Calculated properties

With DFT-r2SCAN, we obtain for Gd3BiO3 in C2/m a calculated minimum vertical gap between the valence and conduction bands of 0.68 eV.
Calculations on Au2InTe3 in Cc with r2SCAN, from the optical spectrum yield a free-carrier plasma frequency ω_p of 2.87 eV.